Simulation summary

Al2Te5 in I4/m, positive charge carriers (holes); HSE06 with spin–orbit coupling; Seebeck coefficient (1e+18 cm⁻³ doping, 900 K) 739 μV K⁻¹; Seebeck coefficient (1e+19 cm⁻³ doping, 900 K) 541 μV K⁻¹; Seebeck coefficient (1e+20 cm⁻³ doping, 900 K) 343 μV K⁻¹; Seebeck coefficient (1e+21 cm⁻³ doping, 900 K) 146 μV K⁻¹
NaAlH4 in I41/a, electrons; r²SCAN with spin–orbit coupling; Seebeck coefficient (1e+18 cm⁻³ doping, 900 K) -724 μV K⁻¹; Seebeck coefficient (1e+19 cm⁻³ doping, 900 K) -526 μV K⁻¹; Seebeck coefficient (1e+20 cm⁻³ doping, 900 K) -336 μV K⁻¹; Seebeck coefficient (1e+21 cm⁻³ doping, 900 K) -174 μV K⁻¹
HgOHF in P2_12_12_1, positive charge carriers (holes); r²SCAN with spin–orbit coupling; Seebeck coefficient (1e+18 cm⁻³ doping, 900 K) 797 μV K⁻¹; Seebeck coefficient (1e+19 cm⁻³ doping, 900 K) 599 μV K⁻¹; Seebeck coefficient (1e+20 cm⁻³ doping, 900 K) 401 μV K⁻¹; Seebeck coefficient (1e+21 cm⁻³ doping, 900 K) 207 μV K⁻¹
brushite (CaHPO4·2H2O), mobile electrons; HSE06 with spin–orbit coupling; Seebeck coefficient (1e+18 cm⁻³ doping, 900 K) -548 μV K⁻¹; Seebeck coefficient (1e+19 cm⁻³ doping, 900 K) -351 μV K⁻¹; Seebeck coefficient (1e+20 cm⁻³ doping, 900 K) -167 μV K⁻¹
α-ZrI2, mobile electrons; r²SCAN with spin–orbit coupling (remark: The undoped crystal's own electrons and holes change the coefficient by 10 μV/K or more up to 10¹⁸ per cm³ at 300 K, up to 10²⁰ at 600 K and up to 10²⁰ at 900 K, and the second set's often at heavier doping and lower temperature too. Those values hang on the gap, and on giving electrons and holes the same relaxation time. r2SCAN usually makes a gap too narrow. HSE06 gives these bands a gap of 0.64 eV); Seebeck coefficient (1e+18 cm⁻³ doping, 900 K) -50 μV K⁻¹; Seebeck coefficient (1e+19 cm⁻³ doping, 900 K) -66 μV K⁻¹; Seebeck coefficient (1e+20 cm⁻³ doping, 900 K) -183 μV K⁻¹; Seebeck coefficient (1e+21 cm⁻³ doping, 900 K) -150 μV K⁻¹
AgF in P6_3/mmc, mobile electrons; HSE06 with spin–orbit coupling; Seebeck coefficient (1e+18 cm⁻³ doping, 900 K) -530 μV K⁻¹; Seebeck coefficient (1e+19 cm⁻³ doping, 900 K) -334 μV K⁻¹; Seebeck coefficient (1e+20 cm⁻³ doping, 900 K) -152 μV K⁻¹
PtZnSr3O6 in R-3c, mobile electrons; HSE06 with spin–orbit coupling; Seebeck coefficient (1e+18 cm⁻³ doping, 900 K) -880 μV K⁻¹; Seebeck coefficient (1e+19 cm⁻³ doping, 900 K) -682 μV K⁻¹; Seebeck coefficient (1e+20 cm⁻³ doping, 900 K) -484 μV K⁻¹; Seebeck coefficient (1e+21 cm⁻³ doping, 900 K) -288 μV K⁻¹
chalcopyrite CuBSe2, positive charge carriers (holes); r²SCAN with spin–orbit coupling; Seebeck coefficient (1e+18 cm⁻³ doping, 900 K) 689 μV K⁻¹; Seebeck coefficient (1e+19 cm⁻³ doping, 900 K) 492 μV K⁻¹; Seebeck coefficient (1e+20 cm⁻³ doping, 900 K) 306 μV K⁻¹; Seebeck coefficient (1e+21 cm⁻³ doping, 900 K) 158 μV K⁻¹
SnAg2Se2S in Cmc2_1, positive charge carriers (holes); r²SCAN with spin–orbit coupling (remark: The undoped crystal's own electrons and holes change the coefficient by 10 μV/K or more up to 10¹⁸ per cm³ at 300 K, up to 10¹⁹ at 600 K and up to 10²⁰ at 900 K, and the second set's often at heavier doping and lower temperature too. Those values, of which some even have their sign reversed, hang on the gap, and on giving electrons and holes the same relaxation time. r2SCAN usually makes a gap too narrow. HSE06 gives these bands a gap of 0.80 eV); Seebeck coefficient (1e+18 cm⁻³ doping, 900 K) -124 μV K⁻¹; Seebeck coefficient (1e+19 cm⁻³ doping, 900 K) -63 μV K⁻¹; Seebeck coefficient (1e+20 cm⁻³ doping, 900 K) 288 μV K⁻¹; Seebeck coefficient (1e+21 cm⁻³ doping, 900 K) 161 μV K⁻¹
GaCd2AgSe4 in Pm, positive charge carriers (holes); r²SCAN with spin–orbit coupling (remark: The undoped crystal's own electrons and holes change the coefficient by 10 μV/K or more up to 10²⁰ per cm³ at 300 K, up to 10²⁰ at 600 K and up to 10²⁰ at 900 K, and the second set's often at heavier doping and lower temperature too. Those values, of which some even have their sign reversed, hang on the gap, and on giving electrons and holes the same relaxation time. r2SCAN usually makes a gap too narrow. HSE06 gives these bands a gap of 0.02 eV); Seebeck coefficient (1e+18 cm⁻³ doping, 900 K) -13 μV K⁻¹; Seebeck coefficient (1e+19 cm⁻³ doping, 900 K) -9 μV K⁻¹; Seebeck coefficient (1e+20 cm⁻³ doping, 900 K) 30 μV K⁻¹; Seebeck coefficient (1e+21 cm⁻³ doping, 900 K) 66 μV K⁻¹
Na2S2O7 in P-1, positive charge carriers (holes); HSE06 with spin–orbit coupling (remark: The holes are so heavy that they may hop rather than move in bands, which the calculation assumes); Seebeck coefficient (1e+18 cm⁻³ doping, 900 K) 806 μV K⁻¹; Seebeck coefficient (1e+19 cm⁻³ doping, 900 K) 607 μV K⁻¹; Seebeck coefficient (1e+20 cm⁻³ doping, 900 K) 409 μV K⁻¹; Seebeck coefficient (1e+21 cm⁻³ doping, 900 K) 209 μV K⁻¹
AlPO4 in I-4, mobile electrons; r²SCAN with spin–orbit coupling; Seebeck coefficient (1e+18 cm⁻³ doping, 900 K) -562 μV K⁻¹; Seebeck coefficient (1e+19 cm⁻³ doping, 900 K) -365 μV K⁻¹; Seebeck coefficient (1e+20 cm⁻³ doping, 900 K) -179 μV K⁻¹
SnRhTe in P2_1/c, mobile electrons; HSE06 with spin–orbit coupling; Seebeck coefficient (1e+18 cm⁻³ doping, 900 K) 1 μV K⁻¹; Seebeck coefficient (1e+19 cm⁻³ doping, 900 K) -286 μV K⁻¹; Seebeck coefficient (1e+20 cm⁻³ doping, 900 K) -311 μV K⁻¹; Seebeck coefficient (1e+21 cm⁻³ doping, 900 K) -137 μV K⁻¹
Cu2SrSiSe4 in I222, positive charge carriers (holes); r²SCAN with spin–orbit coupling (remark: The undoped crystal's own electrons and holes change the coefficient by 10 μV/K or more up to 10¹⁸ per cm³ at 900 K, and the second set's often at heavier doping and lower temperature too. Those values hang on the gap, and on giving electrons and holes the same relaxation time. r2SCAN usually makes a gap too narrow. HSE06 gives these bands a gap of 1.31 eV); Seebeck coefficient (1e+18 cm⁻³ doping, 900 K) 287 μV K⁻¹; Seebeck coefficient (1e+19 cm⁻³ doping, 900 K) 338 μV K⁻¹; Seebeck coefficient (1e+20 cm⁻³ doping, 900 K) 162 μV K⁻¹
ZrPt2Ba3O9 in P6_3/mmc, positive charge carriers (holes); HSE06 with spin–orbit coupling; Seebeck coefficient (1e+18 cm⁻³ doping, 900 K) 801 μV K⁻¹; Seebeck coefficient (1e+19 cm⁻³ doping, 900 K) 603 μV K⁻¹; Seebeck coefficient (1e+20 cm⁻³ doping, 900 K) 404 μV K⁻¹; Seebeck coefficient (1e+21 cm⁻³ doping, 900 K) 206 μV K⁻¹
TiZrBa2N4 in P4mm, positive charge carriers (holes); HSE06 with spin–orbit coupling; Seebeck coefficient (1e+18 cm⁻³ doping, 900 K) 758 μV K⁻¹; Seebeck coefficient (1e+19 cm⁻³ doping, 900 K) 560 μV K⁻¹; Seebeck coefficient (1e+20 cm⁻³ doping, 900 K) 366 μV K⁻¹; Seebeck coefficient (1e+21 cm⁻³ doping, 900 K) 188 μV K⁻¹